Computed values

Task: estimate the HSE06 result for alpha-ThSi2-type lanthanum digermanide (+1.5% strain along [001], no Poisson relaxation) (remark: doubtful).
Answer: near-Fermi-level density of states (DOS, window half-width ≈ 0.2 eV) 0.280 states/eV per atom